formula	system	theory	remark	cobalt 2p3/2 core-electron binding energy shift (ΔCEBE) from the same level in the substrate [eV]
bare Co(0001)	surface Co atom (bonded to 9 Co, and to 2 C of the adsorbate; 0.3 Å above the adsorbate-free surface's top heavy atom) beside intact adsorbed CoCp(CO)2, coverage 1.19 per nm²	RPBE ΔSCF on r2SCAN+rVV10 geometries	its lab check passed, but had no case like this; about the mean of a spin-split line	-0.13